{"formula": "silicon carbide", "sg": "P6_3mc, #186", "case": "1/3[1-100](0001) slip, polytype 6H, slip plane belonging to the glide set, 3% out-of-plane compressive strain, constant-stress enthalpy rather than bare energy", "xc": "HSE06 on r²SCAN geometries", "remark": "not checked against measurements", "γ_usf with in-plane atomic positions held fixed and relaxation along the plane normal [mJ/m²]": 3393, "generalised stacking fault energy at complete slip, with relaxation restricted to the normal direction [mJ/m²]": 2.3}